Formula; Symmetry; System; lab value; Theory; Remark; Result
cubic Ba2MgPoO6; Fm-3m, No. 225; -; -; DFT (r2SCAN); -; "density 7.03 g/cm³; energy above competing phases -71 meV/atom; cohesive energy 4.79 eV/atom"
orthorhombic CsRb2VSe3S; Cmc21, No. 36; -; -; r2SCAN+rVV10; -; "shear modulus 8 GPa; Young's modulus 20 GPa"
orthorhombic Ce2MnN3; Immm, No. 71; -; -; DFT-PBEsol; -; "largest atomic moment 1.72 μB; magnetisation 0.00 T; size of the spin polarisation at Fermi level 0.00 %; lead of parallel spins over the best other order -156 meV per magnetic atom"
(111) pyrochlore lanthanum zirconate surface; -; -; -; DFT (r2SCAN); may be polar; surface energy 1.49 J/m2
(10-17) rhombohedral Ba3Lu4O9 surface; R32, No. 155; -; -; DFT (r2SCAN); -; surface energy 1.09 J/m2
tetragonal AlTiTaO6; P42nm, No. 102; -; -; DFT (r2SCAN); -; formation energy -3.22 eV/atom
orthorhombic HfNi2Cu4Ga6; Immm, No. 71; -; -; DFT-PBEsol; -; "density 9.24 g/cm³; states at Fermi level 0.41 per eV per atom"
hexagonal Al2Te3 (aluminum telluride); P61, No. 169; -; Al2Te3 (phase not stated): formation enthalpy = -76.2 kcal/mol (298 K, calorimetry); DFT (r2SCAN); -; formation energy -0.51 eV/atom
trigonal PbHf2O6; P321, No. 150; -; -; DFT (r2SCAN); -; formation energy -2.76 eV/atom
Nd7B8C8TeSeS3; Aea2; -; -; r2SCAN+rVV10; -; volume 15.1 Å³/atom
orthorhombic Ac5Si4; Pnma, No. 62; -; -; DFT (r2SCAN); -; formation energy -0.64 eV/atom
Sr2Ca3Si2N6; C2/c; (11-2) surface; -; DFT (r2SCAN); -; surface energy 1.14 J/m2
triclinic Cu3Cd2Zn2Al3Te8Se2; P1, No. 1; -; -; DFT (r2SCAN); -; volume 27.8 Å³/atom
Ho3Ga8; Immm; (114) surface; -; DFT (r2SCAN); -; work function 4.13 eV
As2Se2S; C2/m; (40-1) surface; -; r2SCAN+D4; -; surface energy 0.24 J/m2
Cu23O12; P-3m1; -; -; r2SCAN+U+rVV10; -; "density 6.11 g/cm³; energy above competing phases 33 meV/atom; states at Fermi level 0.30 per eV per atom"
trigonal CsCo43Ni2; P-31m, No. 162; -; -; DFT (r2SCAN); -; "density 8.32 g/cm³; energy above competing phases 67 meV/atom; cohesive energy 4.57 eV/atom; states at Fermi level 0.69 per eV per atom"
monoclinic W2CoIr3; P21/m, No. 11; -; -; DFT (r2SCAN); -; calculated band gap 0.00 eV
ThSi3N; P-3m1; neutral N vacancy, N-rich; -; DFT (r2SCAN); -; formation energy 3.74 eV
monoclinic Y2HfO5; C2/c, No. 15; -; -; DFT (r2SCAN); -; net magnetic moment 0.00 μB/atom
(010) monoclinic ordered Ge0.05Si0.95C surface; Pm, No. 6; -; -; band alignment (HSE06, as a correction to r2SCAN+rVV10); -; "margin for making hydrogen at pH 7 by HSE06 0.96 eV; margin for making oxygen at pH 7 by HSE06 0.92 eV; limiting margin for splitting neutral water by HSE06 at the most stable face 0.92 eV"
monoclinic ordered K1.5Na0.5Mg3SnO6; C2/m, No. 12; -; -; r2SCAN+rVV10; -; calculated band gap 4.13 eV
Cu3PaTe4; P-43m; (100) surface; -; r2SCAN+rVV10; may be polar; surface energy 0.48 J/m2
cubic Na4Pt6Ga7; Im-3m, No. 229; -; -; DFT (r2SCAN); -; volume 17.4 Å³/atom
(101) monoclinic Rb2GeBr4 surface; P21/m, No. 11; -; -; DFT (r2SCAN); -; ionization energy 5.60 eV
Cu6B3CN4; P3m1; -; -; r2SCAN+rVV10; -; formation energy -0.29 eV/atom
rhombohedral NdCdAsO; R-3m, No. 166; -; -; DFT (r2SCAN); -; "density 6.98 g/cm³; energy above competing phases 25 meV/atom"
trigonal Gd3H2C3O11; P3, No. 143; -; -; hybrid DFT (HSE06); -; volume 10.6 Å³/atom
triclinic Fe8SiO3(PO4)(P2O7)3; P1, No. 1; -; -; r2SCAN+U; -; calculated band gap 0.70 eV
orthorhombic Zr4Si5Se; Cmcm, No. 63; -; -; DFT (r2SCAN); -; "lowest plasma frequency of any direction 1.27 eV; highest plasma frequency of any direction 3.28 eV; root-mean-square Fermi velocity 4.30 10⁵ m/s; resistivity times mean free path 30.3 10⁻¹⁶ Ω m²; resistivity times mean free path, along the best axis 22.0 10⁻¹⁶ Ω m²; resistivity times mean free path, along the worst axis 113.4 10⁻¹⁶ Ω m²"
rhombohedral ThZnAsN; R-3m, No. 166; -; -; hybrid DFT (HSE06); -; calculated band gap 1.35 eV
trigonal NaCuZnTe2; P3m1, No. 156; -; -; DFT (r2SCAN); -; net magnetic moment 0.00 μB/atom